LDA (VWN) gives ScCu2Al [Fm-3m] a density of states within about 0.2 eV of the Fermi level of 0.403 states/eV per atom and a mean Fermi velocity of 5.591 10⁵ m/s.

PBEsol gives the Sn₅As₄P(110) surface [I4/mmm, no. 139] (11.3 Å thick film) a density of states within about 0.2 eV of the Fermi level of 0.389 states/eV per atom.

HSE12s gives alpha-polonium a density of states within about 0.2 eV of the Fermi level of 0.530 states/eV per atom and a mean Fermi velocity of 17.82 10⁵ m/s.

HSE12s predicts that the W₂ZrHfC₄(010) surface [C2/m, no. 12] (4.7 Å thick film) has a density of states within about 0.2 eV of the Fermi level of 0.369 states/eV per atom.

r2SCAN predicts that GaAg₂Ca [R3̄m, no. 166] has a density of states within about 0.2 eV of the Fermi level of 0.359 states/eV per atom and a mean Fermi velocity of 8.802 10⁵ m/s.

LDA gives the (110) surface of Y5PtZn4 [P4/mmm] (7.5 Å film) a density of states within about 0.2 eV of the Fermi level of 0.954 states/eV per atom.

r2SCAN predicts that Heusler GaMnCo₂ has a density of states within about 0.2 eV of the Fermi level of 0.607 states/eV per atom, a mean Fermi velocity of 2.277 10⁵ m/s, a spin polarisation near the Fermi level of 27.72 % and a largest spin moment on one atom of 2.971 μB. In the lab, it shows an ordered moment of 3 μB (L21, for Mn).

PBEsol gives the PdTa(110) surface [P4/nmm, no. 129] (7.0 Å thick film) a density of states within about 0.2 eV of the Fermi level of 0.826 states/eV per atom.

r2SCAN predicts that the Ga₂PtZr₂(100) surface [P4/mbm, no. 127] (6.5 Å thick film) has a density of states within about 0.2 eV of the Fermi level of 0.805 states/eV per atom.

AM05 predicts that the InSc₂N(001) surface [Cmcm, no. 63] (11.2 Å thick film) has a density of states within about 0.2 eV of the Fermi level of 0.599 states/eV per atom.

HSE06 predicts that the (100) surface of Mn2Pt5Zn [Pbam] (13.6 Å film) has a density of states within about 0.2 eV of the Fermi level of 0.351 states/eV per atom, a spin polarisation near the Fermi level of -18.64 % and a largest spin moment on one atom of 4.485 μB.

HSE06 predicts that the (101) surface of Mg5Pt3 [I4/mcm] (9.4 Å film) (remark: doubtful) has a density of states within about 0.2 eV of the Fermi level of 0.341 states/eV per atom.